a CrNaSe₂(112̄0) slab [R3̄m, No. 166] (t_film = 5.7 Å) was studied in DFT-PBE, where its mean distance to the nearest neighbour equals 2.590 Å, its distance between the film's outermost nuclei equals 4.275 Å and its shortest distance between two atoms equals 2.431 Å.
A two-dimensional structure of rhombohedral BiI₃ (3 monolayers) was studied in PBE+D3(BJ), where its mean distance to the nearest neighbour equals 3.092 Å, its height between the outermost atoms equals 17.44 Å and its mean spacing of the layers equals 6.900 Å.